Calculated properties

Crystal; Space group; System; Functional; Remark; Isotropic ¹⁹⁷Au hyperfine coupling a [MHz]; Axial ¹⁹⁷Au hyperfine coupling b (A∥ = a + 2b) [MHz]
diamond cubic Si; Fd-3m, No. 227; Ga_Si-Au_Si complex, charge 0, spin 1, about C3v symmetry, nucleus: Au with 3 Si at 2.42 Å and 1 Ga at 2.66 Å, part of the defect and with the most spin; PBEsol on HSE06 geometries; "transition-metal guests' couplings missed their lab check; the ground state is unsure; the orbital term is left out, and may be large"; -17.7; -8.12